Compound  Symmetry  Method  Theoretical band gap [eV]
Na2Sn(SH)6  R-3, No. 148  HSE06  3.27
BiBTeO5  P-1, No. 2  r²SCAN  2.95
RbScTe2  I4/mcm, No. 140  r2SCAN+rVV10  1.68
Ge17Te2  R-3m, No. 166  HSE06  0.40